First-principles data

crystal & case & theory & remark & La–O distance (attacked atom to leaving atom) [Å] & d(La–O) between the attacked atom and the O from the molecule [Å] & distance between the attacking molecule's oxygen and the transferring hydrogen [Å] & distance between the leaving O and the transferred H [Å] \\
\hline
glassy LaAlO₃ & reaction La-O + CH3OH → La-OCH3 + H-O of one molecule with one La-O bond, one 2.68 Å bond taken as typical, La (attacked, 6 O neighbours) and O (leaving, 1 Al and 3 La neighbours at 92°, 100° and 141° to the bond), once reacted & r²SCAN+rVV10 & a learned potential made the glass; other bonds change too; the attacked bond doesn't fully break & 2.75 & 2.89 & 3.19 & 0.99 \\